Q: What does LAK ΔSCF on r2SCAN geometries give for a Ti atom (bonded to 3 N at 2.05 to 2.09 Å and 3 O at 2.13 to 2.18 Å; bonded to the added O; in the electrode's outer plane that the polarization points towards) at interstitial O (1.2 Å outside the electrode's outer plane that the polarization points towards) in a stack of TiN(111)/orthorhombic Hf$_{0.5}$Zr$_{0.5}$O$_{2}$/TiN(111) stack with 5.6 additional O atoms per nm² (remark: atoms' shifts narrowly missed their lab check; one small model of the interface; the oxide has a head-to-head domain wall; includes a wider rearrangement of the stack; atoms move off their sites)?
A: The Ti 2p binding energy shift with respect to the same atom without the defect is 0.02 eV.